According to LDA, hexagonal Co3 Ni1 Pd4 (P-6m2) has an electronic DOS in a window of about ±0.4 eV centered on the Fermi energy of 1.992 states/eV per atom, a spin polarization ratio near the Fermi energy of -12.98 % and a maximum local spin moment of 2.026 μB.

At the PBEsol level, tetragonal Co1 Cu2 Pt1 (P4mm) (remark: without LO-TO splitting) shows an ω_max(Γ) of 267 cm⁻¹.

At the PBEsol level, orthorhombic Cd2 Se1 Te2 Zn1 (Cmc2_1) shows a vt (polycrystal) of 1.711 km/s and a Debye characteristic temperature from elastic data of 184.5 K.

At the WC level, a (100) film of Ba2OHI (about 12 Å thick (on the ordered crystal's own axes), with Ca for the outermost Ba) shows an ionization energy of 5.0 eV.

According to WC, Hf4Ti2OsRu (P4/mmm) (remark: doubtful: it includes the strain energy of another functional's geometry) has a ΔE_mix vs. P4/mmm Hf2TiRu and P4/mmm Hf2TiOs of -1.608 meV/atom.

At the HSE06 level, the neutral K_i defect in monoclinic F3 Ge1 K1 (P2_1/m) (30-atom supercell, elemental reference states) (remark: doubtful: it includes the strain energy of another functional's geometry) shows a formation enthalpy of 1.0 eV.

According to LDA, tetragonal silver indium selenide has a B0 of 64 GPa. Experiment gives it a bulk modulus of 42 GPa (chalcopyrite).

According to r2SCAN, the neutral H_i defect in monoclinic C3 Si11 (Cm) (42-atom simulation cell) has a maximum displacement of a host atom from its unrelaxed position of 0.778 Å.

According to HSE06, tetragonal Ba4 Ca1 F10 (I4/m) has a theoretical Eg^dir of 8.761 eV.

At the HSE06 level, Ag substituting for Cu in Rh3Cu (I4/mmm) (10% Ag) shows an electronic DOS in a window of about ±0.4 eV centered on the Fermi energy of 0.872 states/eV per atom.

According to HSE06+D3(BJ), a freestanding sheet of monoclinic Sb2 Sc2 Se3 Te3 (Cm) (2-layer) has a theoretical Eg^dir of 0.376 eV.

According to PBEsol, Y2Pd3CuGa4 (P-4m2) has an electronic DOS in a window of about ±0.4 eV centered on the Fermi energy of 0.555 states/eV per atom.

At the GAM level, the neutral Zn_Y defect (next to 2 Se, 3 Te and 1 Zn) in rhombohedral Se3 Te4 Y8 Zn1 (R-3m) (32-atom simulation cell) shows an electronic DOS in a window of about ±0.4 eV centered on the Fermi energy of 0.441 states/eV per atom.

At the r2SCAN level, the (100) surface plane of tetragonal Ag1 Al2 Co1 (I-4m2) (5.5 Å thick layer) shows an electronic DOS in a window of about ±0.2 eV centered on the Fermi energy of 0.652 states/eV per atom.

At the HSE06 level, the (11-20) surface plane of trigonal As2 Ga3 In1 N2 (P3m1) (9.1 Å thick layer) shows a theoretical band gap of 0.5 eV.

At the HSE06 level, the Pb_In defect in rhombohedral Al2 Ga1 In1 O6 (R3m) (site fraction 1/4) shows a theoretical largest Eg near the Fermi energy of 2.049 eV and a theoretical gap between the highest occupied and lowest unoccupied levels of 0.000 eV.